DFT results

compound	symmetry	system	functional	remark	result
VSCl	C2/m	-	r2SCAN	-	formation energy -1.4 eV per atom
Li₂PbGeS₄	I-42m	-	strained cells' stresses (r2SCAN+rVV10)	-	longitudinal modulus, as AMSET was given it 79 GPa
μ-Nb₆Fe₇	-	-	r2SCAN	-	density 8.37 g/cm³; energy above competing phases -6 meV/atom; cohesive energy 5.51 eV/atom; states at Fermi level 0.80 per eV per atom
Sc₄GeSe₂	Cmcm	-	r2SCAN	-	density 4.59 g/cm³; energy above competing phases 80 meV/atom; cohesive energy 4.90 eV/atom; states at Fermi level 0.65 per eV per atom
BaTm₂O₄	Cmcm	-	r2SCAN	-	formation energy -3.6 eV per atom
Al2Te2Se	Cc	temperature: 300, mass of: Al, mass: 114.8	Boltzmann equation in r2SCAN+rVV10, with Al's mass set to 114.8	-	mean lattice thermal conductivity at 300 K by the Boltzmann equation in r2SCAN, with one element's mass changed 4.05 W/(m K); lattice thermal conductivity in its best direction at 300 K by the Boltzmann equation in r2SCAN, with one element's mass changed 5.10 W/(m K); lattice thermal conductivity in its worst direction at 300 K by the Boltzmann equation in r2SCAN, with one element's mass changed 3.32 W/(m K); ratio of the best direction's lattice thermal conductivity to the worst's at 300 K by the Boltzmann equation in r2SCAN, with one element's mass changed 1.54; mean lattice thermal conductivity with one isotope of each element at 300 K by the Boltzmann equation in r2SCAN, with one element's mass changed 4.10 W/(m K); mean width of the phonons, as a share of their frequency, at 300 K by the Boltzmann equation in r2SCAN, with one element's mass changed 1.03 %
beta-dinickel diphosphate	-	-	r2SCAN+U	without LO-TO splitting	highest zone-center phonon 1166 cm⁻¹
scheelite-type zirconium orthogermanate	-	-	Boltzmann equation in r2SCAN	-	share of the lattice thermal conductivity that is tunnelling between modes at 300 K by the Boltzmann equation in r2SCAN 2.94 %; ratio of the best direction's lattice thermal conductivity to the worst's at 300 K by the Boltzmann equation in r2SCAN 1.59; lattice thermal conductivity in its worst direction at 300 K by the Boltzmann equation in r2SCAN 9.51 W/(m K); mean width of the phonons, as a share of their frequency, at 300 K by the Boltzmann equation in r2SCAN 1.10 %; mean lattice thermal conductivity at 300 K by the Boltzmann equation in r2SCAN 13.26 W/(m K); mean lattice thermal conductivity in r2SCAN at 300 K in grains of 20 nm 5.69 W/(m K)